First-principles data

When a surface O atom (bonded to H and Zn, and to Si of the adsorbate; donating an H bond to O; 0.6 Å above the adsorbate-free surface's top heavy atom) beside intact adsorbed trisilylamine on hydroxylated wurtzite ZnO(0001) (5.6 bridging OH/nm²) (surface coverage 0.92 nm⁻²) is calculated with r2SCAN ΔSCF on r2SCAN+rVV10 geometries (remark: its lab check passed, but had no case like this; the slab has an unscreened polarization field; at best metastable, as a reacted form is lower; a bond of the surface opens), the final-state (screening) part of the O 1s shift (relative to the substrate's own line) is 1.12 eV.